We ran DFT (r2SCAN) on La23ThOTe46 (P1) and found that its mass density is 6.67 g/cm3, its cohesive energy is 4.52 eV/atom and its density of states at the Fermi level is 0.106 per eV per atom.
We ran DFT (r2SCAN) on MgRu30Zn4Si (P-1) and found that its mass density is 11.30 g/cm3, its energy above the convex hull of competing phases is 72 meV/atom, its cohesive energy is 5.59 eV/atom and its density of states at the Fermi level is 0.71 per eV per atom.
When CsPrTeBr2 (Cmcm) is calculated with r²SCAN+rVV10, the mass density is 4.84 g/cm3.
We ran r²SCAN+rVV10 on Cd14SnSe16 (Pma2) and found that its mass density is 5.56 g/cm3, its energy above the convex hull of competing phases is 14 meV/atom and its cohesive energy is 2.79 eV/atom.
We ran DFT (r2SCAN) on ReB2-type MnB2 (P63/mmc) and found that its mass density is 5.51 g/cm3, its energy above the convex hull of competing phases is 109 meV/atom, its cohesive energy is 5.41 eV/atom and its density of states at the Fermi level is 0.23 per eV per atom. In the lab, MnB2 (hexagonal, P6/mmm) shows a density of 5.34 g/cm³ (theoretical density).
We ran DFT (r2SCAN) on CaAcGe3 (Cmcm) and found that its mass density is 6.26 g/cm3, its energy above the convex hull of competing phases is 28 meV/atom, its cohesive energy is 4.15 eV/atom and its density of states at the Fermi level is 0.36 per eV per atom.
We ran r²SCAN+rVV10 on As2Te3 (Cm) and found that its mass density is 5.84 g/cm3, its energy above the convex hull of competing phases is 50 meV/atom and its cohesive energy is 2.68 eV/atom. Experimentally, As2Te3 (C2/m) has a cohesive energy of 2.64 eV per atom (heats of formation). Experimentally, As2Te3 (monoclinic, C2/m) has a density of 6.25 g/cm³.
We ran DFT (r2SCAN) on Al2F7 (R3m) and found that its mass density is 2.75 g/cm3, its energy above the convex hull of competing phases is 24 meV/atom and its cohesive energy is 4.89 eV/atom.
We ran r²SCAN+rVV10 on AgIn5Se8 (Pmma) and found that its mass density is 5.95 g/cm3, its energy above the convex hull of competing phases is -11 meV/atom and its cohesive energy is 3.35 eV/atom.
When AuAlS2 (R-3m) is calculated with r²SCAN+rVV10, the mass density is 6.25 g/cm3, the energy above the convex hull of competing phases is -39 meV/atom and the cohesive energy is 4.28 eV/atom.
When Mg2Zr6N9 (Cmcm) is calculated with DFT (r2SCAN), the mass density is 5.95 g/cm3, the energy above the convex hull of competing phases is 5 meV/atom, the cohesive energy is 6.48 eV/atom and the density of states at the Fermi level is 0.08 per eV per atom.
When BeMoO4 (Pm-3n) is calculated with DFT (r2SCAN), the mass density is 2.02 g/cm3, the energy above the convex hull of competing phases is 21 meV/atom and the cohesive energy is 5.82 eV/atom.
We ran DFT (r2SCAN) on NaSr4Ir12B12 (F222) and found that its mass density is 10.45 g/cm3, its energy above the convex hull of competing phases is 33 meV/atom, its cohesive energy is 6.37 eV/atom and its density of states at the Fermi level is 0.19 per eV per atom.
We ran DFT (r2SCAN) on Ag2BiO4 (P4_3) and found that its mass density is 8.69 g/cm3 and its cohesive energy is 3.32 eV/atom.
We ran DFT (r2SCAN) on KLaTeO5 (Pnma) and found that its mass density is 4.56 g/cm3 and its cohesive energy is 4.73 eV/atom.
When K3Y3Sb4 (I-43d) is calculated with DFT (r2SCAN), the mass density is 3.90 g/cm3, the energy above the convex hull of competing phases is 446 meV/atom and the cohesive energy is 3.13 eV/atom.
When GaVO4 (Cmcm) is calculated with r²SCAN+U+rVV10, the mass density is 4.52 g/cm3 and the energy above the convex hull of competing phases is -15 meV/atom.
We ran DFT (r2SCAN) on Rh3Si (I4/mcm) and found that its mass density is 10.48 g/cm3, its energy above the convex hull of competing phases is 44 meV/atom, its cohesive energy is 5.75 eV/atom and its density of states at the Fermi level is 0.80 per eV per atom.
We ran hybrid DFT (HSE06) on Gd3O(CO3)3(OH) (R32) and found that its mass density is 5.67 g/cm3 and its energy above the convex hull of competing phases is 49 meV/atom.
We ran r²SCAN+rVV10 on Hg (Fm-3m) (no spin) and found that its mass density is 13.50 g/cm3, its cohesive energy is 0.73 eV/atom and its density of states at the Fermi level is 0.338 per eV per atom. In experiments on Hg (solid, R-3m), the density is 14.193 g/cm³ (solid at melting point) and the cohesive energy is 15.5 kcal/mol (heat of sublimation at 0 K).
We ran DFT-PBEsol on Ti3PtC2 (P6_3/mmc) and found that its mass density is 8.46 g/cm3, its energy above the convex hull of competing phases is 34 meV/atom and its density of states at the Fermi level is 0.61 per eV per atom.
When Mn2AuTe6 (Pnnm) is calculated with DFT (r2SCAN), the mass density is 6.82 g/cm3, the energy above the convex hull of competing phases is 12 meV/atom, the cohesive energy is 2.90 eV/atom and the density of states at the Fermi level is 0.22 per eV per atom.
We ran DFT (r2SCAN) on BaNiGaO (P4/nmm) and found that its mass density is 6.58 g/cm3, its cohesive energy is 4.52 eV/atom and its density of states at the Fermi level is 0.274 per eV per atom.
When Tl2GeO3 (Cc) is calculated with DFT (r2SCAN), the mass density is 7.88 g/cm3, the energy above the convex hull of competing phases is 35 meV/atom and the cohesive energy is 4.07 eV/atom.